Simulation summary

formula  symmetry  system  functional  remark  work function [eV]  observed
AgCuAl2  -  (110)-oriented slab, ca. 8 Å thick, outermost silver exchanged for gold  GGA-PBEsol  -  4.6  -
trigonal CoNiAl(11-20) surface  P3m1  d_slab = 5.2 Å  GGA-PBEsol  -  4.4  -
rhombohedral Ru2N(11-20) surface  R-3m  d_slab = 4.1 Å  WC  -  5.0  -
hexagonal zirconium ruthenium phosphide(10-10) surface  -  d_slab = 22.2 Å  GGA-PBE  -  3.6  -
bcc wolfram(1 1 1) surface  -  d_slab = 4.6 Å  LDA  -  4.3  work function = 4.3 eV (single crystal, (111) face, thermionic emission)
tetragonal gold dioxide(0 0 1) surface  I4_1/amd  d_slab = 4.7 Å  r²SCAN  -  6.8  -
AgCu2Sn2  C2/m  (100) surface, 3.9 Å film  GGA-PBEsol  -  4.2  -
monoclinic ordered Si1.5Ge0.5C(1 0 0) surface  C2  d_slab = 5.1 Å  PW91  doubtful  5.0  -
CoP  Pnma  (100) surface, 5.0 Å film  GGA-PBEsol  -  5.3  -
columbium  -  (110)-oriented slab, ca. 12 Å thick, outermost niobium exchanged for nickel  GGA-PBE  -  4.1  -
BaSi2  -  (11-20) film, about 10 Å thick  LDA  -  3.3  -
tetragonal TiNbRuAl2(1 1 0) surface  I4mm  d_slab = 6.5 Å  r²SCAN  -  4.2  -
rhombohedral CoAg(11-20) surface  R-3m  d_slab = 5.4 Å  WC  -  4.0  -
B20 chromium monosilicide(0 0 1) surface  -  d_slab = 11.4 Å  r²SCAN  doubtful  4.4  CrSi (P213): work function = 3.47 eV (298 K)
hexagonal IrCu(11-20) surface  P-6m2  d_slab = 8.0 Å  GGA-PBE  -  4.6  -
orthorhombic nickel monosilicide(1 1 0) surface  Pmmn  d_slab = 11.0 Å  r²SCAN  -  4.8  NiSi (Pnma): work function = 4.82 eV
rhombohedral TaAl(10-10) surface  R-3m  d_slab = 6.7 Å  GGA-PBE  -  4.2  -
Fe4Ni  Fmmm  (010) surface, 4.0 Å film  GGA-PBEsol  -  4.5  -
rhombohedral AuAg(11-20) surface  R-3m  d_slab = 5.9 Å  GGA-PBE  -  4.5  -
orthorhombic Fe3Co(0 1 0) surface  Cmmm  d_slab = 5.9 Å  GGA-PBE  -  4.0  -
InSb  Pmmn  (010) surface, 6.1 Å film  optB86b-vdW  -  5.0  InSb (zinc blende, F-43m): work function = 4.77 eV
trigonal TaMoN2(10-10) surface  P-3m1  d_slab = 9.9 Å  GGA-PBE  -  4.3  -
carbon  -  fluorine substitutional (F_C) in a sheet, 1 out of 32  PW91  -  4.8  -
ZrGe  P63/mmc  (10-10) surface, 13.2 Å film  GGA-PBEsol  -  4.2  -
titanium disulphide  -  iodine substitutional on sulfur (I_S) in a sheet, 1 out of 24  LDA  doubtful  5.8  -
elemental lithium  -  (0001)-oriented slab, ca. 10 Å thick, outermost lithium exchanged for silver  GGA-PBE  -  4.0  -
MnBi2Te4  -  tin substitutional on bismuth (Sn_Bi) in a sheet, doped with 25% tin  GGA-PBEsol  doubtful  4.5  -
δ-WN  P-6m2  (11-20) surface, 5.7 Å film  r²SCAN  -  4.6  WN (phase not stated): work function = 5 eV
Ca3Ag3P2As  P-62m  (10-10) surface, 18.1 Å film  LDA  -  2.6  -
orthorhombic CoNiGeSi(0 1 0) surface  Pmc2_1  d_slab = 5.9 Å  GGA-PBE  -  4.3  -
tetragonal Co2NiSi6(1 0 0) surface  I4/mmm  d_slab = 5.7 Å  GGA-PBE  -  4.9  -
Ti2CO  R-3m  (11-20) surface, 7.5 Å film  LDA  -  3.4  -